{"compound": "interstitial H defect in the near-interface region of an amorphous Al2O3/monolayer MoS2 stack", "system": "0.4 Å into the monolayer MoS2 from interface 2, bonded to 1 S at charge +1, bonded to 1 S at charge -1", "method": "TASK", "remark": "one site in one model; shallow levels aren't counted", "charge state of lowest formation energy for EF at the MoS2 monolayer VBM [e]": 1, "q_stable (EF = E_CBM of monolayer MoS2) [e]": -1}